formula & system & functional & remark & lower limit of log10 of the uptake-rate ratio Cu(111)/SiO$_2$ at 150 °C & upper limit of log10(R_Cu(111)/R_SiO$_2$) for uptake at 150 °C \\
\hline
Cu(111) (clean) vs. a-SiO$_2$ (4.1 OH nm⁻²) & initial uptake of HfCl4 after the inhibitor 1-hexyne (100 Pa; a full layer wherever it stays), precursor pressure of 10 Pa & transition-state theory on optB88-vdW//r²SCAN+rVV10 (no better than guessing on published processes) & r2SCAN+rVV10 missed its lab check on sticking probabilities; first steps on ideal surfaces, not a film's selectivity; one patch of a glass that a learned potential made; the limits are for a further step that takes 1 s or no time; the slab has a lower form; this approach missed its lab check on selectivity; uptake on Cu(111) may be too low & -8.1 & 0.0 \\